DFT results

Task: estimate the rMS-RPBEl result for LaAl2Si2 in P-3m1.
Answer: ΔE_f -0.41 eV atom⁻¹

Q: What does LDA give for NaTlTeSe4 in Cm?
A: The ΔE_f is -0.31 eV atom⁻¹.

Task: estimate the PET-MAD-S 1.6 (machine-learned potential) result for LiMoOsGa in F-43m.
Answer: ΔE_f -0.16 eV atom⁻¹

Task: estimate the PBEsol+D3(BJ) result for BaCaSiBi in Pmmm (remark: doubtful: it includes the strain energy of another functional's geometry).
Answer: ΔE_f -0.45 eV atom⁻¹

Q: What does LAK give for ZnCd4S2Te3 in R3m (remark: doubtful: it includes the strain energy of another functional's geometry)?
A: The ΔE_f is -0.70 eV atom⁻¹.

Q: What does vdW-DF2 give for Ba4SiGeTe4Se4 in Pm?
A: The ΔE_f is -1.24 eV atom⁻¹.

Q: What does r2SCAN give for BaLaCu2Ge2 in P-3m1?
A: The ΔE_f is -0.59 eV atom⁻¹.

Q: What does mBEEF give for Ag2ZnSiS4 in Pmn21?
A: The ΔE_f is -0.57 eV atom⁻¹.

Task: estimate the SevenNet-l3i5 (machine-learned potential) result for SrCo2Sn2 in I4/mmm.
Answer: ΔE_f -0.23 eV atom⁻¹

Task: estimate the r2SCAN result for BaCuP in P63/mmc.
Answer: ΔE_f -0.89 eV atom⁻¹

Q: What does r2SCAN give for Cd3Hg2S5 in R3m?
A: The ΔE_f is -0.59 eV atom⁻¹.

Task: estimate the PET-OMat-S (machine-learned potential) result for MoGe2C3 in P3m1.
Answer: ΔE_f 0.52 eV atom⁻¹